First-principles data

Formula  Symmetry  Case  Theory  Remark  Result
TiPtS2Se2  P-3m1  -  r²SCAN+rVV10  doubtful: the gap is so narrow that the bands may be crossed or inverted  calculated minimum vertical band gap 0.104 eV
PtTe2  P-3m1  -  rev-vdW-DF2  -  softest optical mode frequency at q = 0 (negative if unstable) 101.2 cm-1
Zn8S5Se3  P3m1  -  PBE+D3(BJ)  -  electron effective mass m* 0.15 m_0
FeAsI  Pmn21  -  DFT (PBEsol)  -  mean atomic volume 19 A^3/atom
ZrV2W3  Cmmm  on the lattice of TaV2W3  DFT (PBE)  -  electronic DOS in a window of about ±0.2 eV centered on the Fermi energy 0.876 states/eV per atom
WMoO6 (tungsten molybdenum oxide)  -  free-standing 2D crystal, +1.5% in-plane biaxial strain  HSE06@PBE  doubtful  VBM depth below vacuum 10.0 eV
TiF2Cl2  Cmmm  +0.5% isotropic strain within the (010) plane  rev-vdW-DF2  -  strain-induced change in total energy 0.331 meV per atom; mean in-plane stress (negative in compression) 0.786 GPa
RuMn3Te8  R-3  -  optB88-vdW  -  electronic DOS in a window of about ±0.4 eV centered on the Fermi energy 0.607 states/eV per atom; spin polarization P close to the Fermi level -72.51 %; max. atomic spin moment m_s 1.275 μB
CoFe  Cmmm  +1% uniaxial strain along [001], other dimensions held  DFT (PBEsol)  -  average nearest-neighbor distance 2.425 Å; shortest center-to-vertex distance in the Fe coordination polyhedron 2.425 Å; longest Fe–neighbour distance in the first coordination sphere 2.426 Å
ZrPtSe4 (zirconium platinum selenide)  P-3m1  uniaxial [11-20] strain of -1%  DFT (LDA)  -  electronic DOS in a window of about ±0.2 eV centered on the Fermi energy 0.172 states/eV per atom
HgZnSSe  R3m  -  DFT (PBEsol)  -  lattice constant a 4.069 Å; c lattice constant 19.96 Å; ρ 6.560 g/cm^3; average nearest-neighbor distance 2.404 Å; shortest center-to-vertex distance in the Se coordination polyhedron 2.470 Å; longest Se–neighbour distance in the first coordination sphere 2.632 Å
Ti-Fe-Pd compound TiFe2Pd  P4mm  -  DFT (PBE)  -  electronic DOS in a window of about ±0.2 eV centered on the Fermi energy 0.813 states/eV per atom; average electron speed at the Fermi level 2.500 10⁵ m/s; spin polarization P close to the Fermi level -58.41 %; max. atomic spin moment m_s 2.860 μB
SnGe3Se4  -  free-standing 2D crystal, -1.6% in-plane biaxial strain  PBE+SOC  doubtful  VBM depth below vacuum 4.2 eV
CdAl2O4 (cadmium aluminum oxide)  I-4  external pressure of 4 GPa  PBE+D3(BJ)  -  electron effective mass m* 0.37 m_0
ZrTi3N4 (zirconium titanium nitride)  Cmmm  +0.8% isotropic strain within the (001) plane  DFT (r2SCAN)  -  longest Ti–neighbour distance in the first coordination sphere 2.186 Å; lattice strain Δd/d_0 of the (001) planes -0.506 %
ScInO3 (scandium indium oxide)  R3c  -  DFT (PBEsol)  -  incompressibility 175 GPa